Simulation summary

Sc$_{5}$Sb$_{2}$ (scandium antimonide) in Cmcm, compare: mixture by PBEsol -> volume in PBEsol 22.61 Å³ per atom, formation energy in PBEsol -0.707 eV per atom, largest moment on an atom in PBEsol 0.00 μB